Calculated properties

With r²SCAN on HSE06 geometries, we obtain for a complex of a vacant gallium site and an arsenic-on-gallium antisite defect in ZB GaAs (charge 0, spin 1/2, about C1 symmetry, nucleus: As with 3 Ga at 2.41 to 2.45 Å, 3.67 Å from the atom with the most spin) (remark: probably depends on the cell's size) a quadrupole coupling eQVzz/h of ⁷⁵As of -47.5 MHz and a net spin on the atom (in its Voronoi cell) of 0.055 electrons.